With SOGGA, we obtain for Ga2SbN2As [P3m1] (on the lattice of Ga2AlN2As) a density of states within about 0.2 eV of the Fermi level of 0.313 states/eV per atom.